Computed values

regular Sn-Al bond with added F near the interface of amorphous Al2O3 on SnO(001), SnO side of interface 1, d = 0.7 Å
functional: HSE06+D3(BJ)
remark: one site in one model; one charge is only metastable; the passivant doesn't stay bonded at the defect; this method missed its lab check
ε(+1/-1) − E_VBM, SnO: -0.12 eV